r²SCAN-L gives In-site Sn (Sn_In) (site 3 of 3) in AlIn3Cu4Se8 in #1 (1 of 6 replaced) (remark: doubtful: it includes the strain energy of another functional's geometry) a substitution energy of 1.23 eV.
r²SCAN gives C-site Si (Si_C) (site 3 of 4) in TiHf2C3 in #164 (1 of 24 replaced) (remark: doubtful) a substitution energy of 3.84 eV.
GGA-PBEsol predicts that Zr substituting for Ti in HfTiN2O in I4mm (1 in 5) has a substitution energy of -0.47 eV.
LDA predicts that Nb-site Pd (Pd_Nb) in Cr3Si-type Nb3Si (1 of 24 replaced) (remark: doubtful: it includes the strain energy of another functional's geometry) has a substitution energy of -0.68 eV.
r²SCAN+SOC gives Ca-site La (La_Ca) in GaPt7Ca2Si3 in #119 (1 of 4 replaced) (remark: doubtful: it includes the strain energy of another functional's geometry) a substitution energy of -0.51 eV.
r²SCAN gives Fe-site Cu (Cu_Fe) (next to 4 Fe, 4 Ni and 4 Pt) in Ni2Pt2CoFe3 in #47 (1 of 12 replaced) a substitution energy of 0.30 eV.
optB88-vdW gives Hf substituting for W in Ta3W in P4/mmm (1 in 8) (remark: doubtful: it includes the strain energy of another functional's geometry) a substitution energy of 0.39 eV.
MS0 gives Pb substituting for Mo (6-fold site) in WMo9Ge6 in C2 (1 in 18) (remark: doubtful: it includes the strain energy of another functional's geometry) a substitution energy of 4.39 eV.
HSE predicts that Ge-site Sn (Sn_Ge) (next to 1 Ge, 3 Pd and 5 Zr) in PdZr2Ge2 in #12 (1 of 12 replaced) has a substitution energy of 0.99 eV.
r²SCAN gives B-site Ga (Ga_B) in chalcopyrite CuBS2 (1 of 10 replaced) a substitution energy of -0.58 eV.
optB88-vdW predicts that Sn-site Zn (Zn_Sn) in SnAu3Sc4 in #166 (1 of 4 replaced) (remark: doubtful: it includes the strain energy of another functional's geometry) has a substitution energy of 0.00 eV.
GGA-PBEsol predicts that Nb substituting for Hf in HfZrTi2N4 in R-3m (1 in 4) has a substitution energy of 1.27 eV.